First-principles data

According to DFT-LDA, CsNaOsO$_4$ (I$\bar{4}$) (remark: doubtful: it includes the strain energy of another functional's geometry) has a formation energy of -1.5 eV/atom. According to r2SCAN meta-GGA, PbZn$_3$SSe$_3$ (P3m1) has a formation energy of -0.7 eV/atom.